At the r²SCAN level, a Ga atom (bonded to 4 O; to 5 O without the defect; 2.37 Å from the defect) at an O vacancy holding one H (charge +1; as H on metal; the missing O was bonded to 2 In and 2 Ga; nearest metals Ga at 1.9 Å, Ga at 2.4 Å, In at 2.4 Å, In at 2.8 Å and In at 3.4 Å) in a-InGaZnO (In:Ga:Zn = 2:3:1) (remark: such values missed their lab check; a learned potential made the glass) shows a NQCC C_Q for Ga-71 of 15.0 MHz and a quadrupolar asymmetry parameter η_Q of 0.68.
According to r²SCAN, a Ga atom (bonded to 4 O; 2.83 Å from the defect) at an O vacancy (charge +2; the missing O was bonded to 1 In, 1 Ga and 1 Zn; nearest metals Ga at 2.4 Å, Zn at 2.6 Å, In at 2.6 Å, Ga at 2.8 Å and Ga at 2.9 Å) in a-InGaZnO (In:Ga:Zn = 1:4:1) (remark: such values missed their lab check; a learned potential made the glass) has a NQCC C_Q for Ga-71 of -11.1 MHz and a quadrupolar asymmetry parameter η_Q of 0.60.
According to r²SCAN, a Ga atom (bonded to 4 O; 3.07 Å from the defect) at interstitial H (charge +1; as a hydroxyl; nearest metals Ga at 2.5 Å, Ga at 2.6 Å, Ga at 2.7 Å, Zn at 2.9 Å and Ga at 2.9 Å) in amorphous Ga-Zn oxide (Ga:Zn = 2:1) (remark: such values missed their lab check; a learned potential made the glass; includes a lasting rearrangement of the glass; the sign means little, as η is near 1) has a NQCC C_Q for Ga-71 of 9.8 MHz and a quadrupolar asymmetry parameter η_Q of 0.96.
According to r²SCAN, a Ga atom (bonded to 4 O; to 5 O without the defect; 3.85 Å from the defect) at an O vacancy holding one H (charge -1; as H on metal; the missing O was bonded to 3 Ga; nearest metals Ga at 2.0 Å, Ga at 2.2 Å, Ga at 2.2 Å, Ga at 3.4 Å and In at 3.5 Å) in amorphous In-Ga oxide (In:Ga = 1:5) (remark: such values missed their lab check; a learned potential made the glass; it may ionize in a larger cell; metals trap two of the electrons, and in HSE06 such forms are almost never as stable as charge +1) has a NQCC C_Q for Ga-71 of 29.9 MHz and a quadrupolar asymmetry parameter η_Q of 0.24.